Simulation summary

Within sX-LDA, Mg₂NBr (space group R-3m, no. 166) is found to have a computed band gap of 2.8 eV.
AlN (+0.75% shear, axes [0001] and [1-100]) was studied in PET-OMat-S+D3(BJ) (machine-learned potential), where its energy relative to the unstrained cell equals 0.200 meV/atom and its shear stress equals 0.826 GPa.
B₃AlN₃As (space group Pm, no. 6) was studied in vdW-DF-cx, where its density of states within about 0.4 eV of the Fermi level equals 0.151 states/eV per atom.
Au₂Mo₃V₃ (space group R32, no. 155) (same cell size and shape as V₃Mo₃Ni₂) was studied in r²SCAN (remark: without LO-TO splitting), where its highest zone-center phonon frequency equals 333 cm-1.
Ru₂ZrSi (space group Fm-3m, no. 225) was studied in PBEsol (remark: without LO-TO splitting), where its highest zone-center phonon frequency equals 260 cm-1.
InZr₄B₂Se (space group P-6m2, no. 187) (same cell size and shape as Zr₄InC₂Se) was studied in r²SCAN, where its mean distance to the nearest neighbour equals 2.503 Å and its mean distance from the B site to its 6 nearest neighbours equals 2.362 Å.
Within EV93, In3B2As4Sb (space group R3m) (on the lattice of Ga3B2As4Sb) is found to have a computed band gap of 0.0 eV.
HfMoNi6 (space group P-6m2) was studied in PET-OMat-S (machine-learned potential) (remark: without LO-TO splitting), where its highest zone-center phonon frequency equals 258 cm-1.